At the transition-state theory on ωB97M-V//r²SCAN+rVV10 level, the reaction Mo(CO)6 → Mo(CO)5* + CO at a full inhibitor layer of CF3COOH (bound by CF3COOH + NH2* → C2O2F3* + NH3; 3.4 per nm²) on NH2/NH-terminated amorphous Si3N4 (4.3 NH2/nm², 4.3 NH/nm²) (1.16 nm² supercell, gas pressure 10 Pa) (remark: not checked against measurements; from a constrained structure, not a true saddle; its edge-sharing tetrahedra may be unusually reactive; one patch of a glass that a learned potential made; the slab has a lower form; with estimated vibrations) shows a lg(r_net / s⁻¹) per site, competing pathways excluded, T = 150 °C of -13.8, a lg(r_net / s⁻¹) per site, competing pathways excluded, T = 250 °C of -11.2 and a lg(r_net / s⁻¹) per site, competing pathways excluded, T = 350 °C of -9.4.
At the transition-state theory on r²SCAN+rVV10 level, the reaction Ru(chd)(CO)3 → Ru(chd)(CO)2* + CO* (Ru(chd)(CO)3 = tricarbonyl(1,3-cyclohexadiene)ruthenium) at a full inhibitor layer of bis(dimethylamino)dimethylsilane (bound by SiMe2(NMe2)2 → SiC4H12N* + C2H6N*; 1.1 per nm²), less one molecule per cell, on bare TiN(100) (1.78 nm² cell, gas at 10 Pa) (remark: not checked against measurements; no saddle was found; the product can fall back, so it assumes a further step that takes 1 s; the products lie above the transition state; with estimated vibrations) shows a lg(r_net / s⁻¹) per site, competing pathways excluded, T = 150 °C of -8.5, a lg(r_net / s⁻¹) per site, competing pathways excluded, T = 250 °C of -9.8 and a lg(r_net / s⁻¹) per site, competing pathways excluded, T = 350 °C of -10.7.
At the transition-state theory on optB88-vdW//r²SCAN+rVV10 level, the reaction C6H6O3P* + H* → PhPO3H2 at a full inhibitor layer of phenylphosphonic acid (bound by PhPO3H2 + OH* → PC6H6O3* + H2O; 3.6 per nm²) on amorphous Al2O3 with 7.2 OH per nm² (1.11 nm² cell) (remark: r2SCAN+rVV10 missed its lab check on layers' densities and losses; one patch of a glass that a learned potential made; other bonds change too; the loss may only thin the layer; the saddle may be that of another motion; the slab has a lower form; with estimated vibrations) shows a lg(r_net / s⁻¹) per site, competing pathways excluded, T = 150 °C of -30.4, a lg(r_net / s⁻¹) per site, competing pathways excluded, T = 250 °C of -21.1, a lg(r_net / s⁻¹) per site, competing pathways excluded, T = 350 °C of -14.8 and a lg(r_net / s⁻¹) per site, competing pathways excluded, T = 450 °C of -10.3.
At the transition-state theory on optB88-vdW//r²SCAN+rVV10 level, the reaction O-H* + HfCp(OMe)3 → O-Hf(OMe)3* + CpH (HfCp(OMe)3 = (cyclopentadienyl)trimethoxohafnium) on a-SiO2 with an OH site density of 4.1 sites/nm² (1.45 nm² supercell, gas pressure 10 Pa) (remark: r2SCAN+rVV10 missed its lab check on sticking probabilities; one patch of a glass that a learned potential made; the adsorbed and transition states count from slightly different forms of the surface; the reference surface relaxed to a lower form; the slab has a lower form; with estimated vibrations) shows a lg(r_net / s⁻¹) per site, competing pathways excluded, T = 150 °C of -1.8, a lg(r_net / s⁻¹) per site, competing pathways excluded, T = 250 °C of -1.9, a lg(r_net / s⁻¹) per site, competing pathways excluded, T = 350 °C of -2.5 and a lg(r_net / s⁻¹) per site, competing pathways excluded, T = 450 °C of -2.9.
According to transition-state theory on rev-vdW-DF2//r²SCAN+rVV10, the reaction Hf(MeCp)2Me(OMe) → C14H19HfO* + H* (by C-H scission; Hf(MeCp)2Me(OMe) = methoxo(methyl)bis(methylcyclopentadienyl)hafnium) at a full inhibitor layer of pyridine (bound by pyridine → C5H4N* + ½ H2; 4.7 per nm²) on bare W(110) (1.48 nm² cell, gas at 10 Pa) (remark: not checked against measurements; a product has no bond to the surface, and might desorb; the inhibitors move aside, over an unknown barrier; with estimated vibrations) has a lg(r_net / s⁻¹) per site, competing pathways excluded, T = 150 °C of -27.5, a lg(r_net / s⁻¹) per site, competing pathways excluded, T = 250 °C of -23.1 and a lg(r_net / s⁻¹) per site, competing pathways excluded, T = 350 °C of -20.1.
At the transition-state theory on rev-vdW-DF2//r²SCAN+rVV10 level, the reaction [C2H5O]* + Ru(PhEt)(Et-chd) → [C2H5O]Ru(PhEt)* + Et-chd (Ru(PhEt)(Et-chd) = (1-ethyl-1,4-cyclohexadiene)(ethylbenzene)ruthenium) at a full inhibitor layer of ethanol (bound by EtOH → C2H5O* + ½ H2; 5.7 per nm²), less one molecule per cell, on clean (0001) surface of ruthenium (1.57 nm² supercell, gas pressure 10 Pa) (remark: not checked against measurements; a spectator ligand has slipped on or left its metal; from a constrained structure, not a true saddle; the true top may be higher; with estimated vibrations) shows a lg(r_net / s⁻¹) per site, competing pathways excluded, T = 150 °C of -33.7, a lg(r_net / s⁻¹) per site, competing pathways excluded, T = 250 °C of -27.6 and a lg(r_net / s⁻¹) per site, competing pathways excluded, T = 350 °C of -23.4.
According to transition-state theory on optB88-vdW//r²SCAN+rVV10, the reaction O-H* + HfCp2Cl2 → O-Hf(C5H5)Cl2* + CpH (HfCp2Cl2 = dichlorobis(cyclopentadienyl)hafnium) at a full inhibitor layer of butanethiol (bound by BuSH + OH* → C4H9S* + H2O; 3.3 per nm²) on amorphous HfO2 with 6.7 OH per nm² (1.19 nm² cell, gas at 10 Pa) (remark: not checked against measurements; a surface atom is drawn up, over an unknown barrier; from a constrained structure, not a true saddle; one patch of a glass that a learned potential made; with estimated vibrations) has a lg(r_net / s⁻¹) per site, competing pathways excluded, T = 150 °C of -16.7, a lg(r_net / s⁻¹) per site, competing pathways excluded, T = 250 °C of -14.0 and a lg(r_net / s⁻¹) per site, competing pathways excluded, T = 350 °C of -12.1.